[r²SCAN, harmonic] Cd4B6O13 (space group I-43m), element: Cd: RMS displacement of Cd along one axis at 298 K (r2SCAN) = 0.079 Å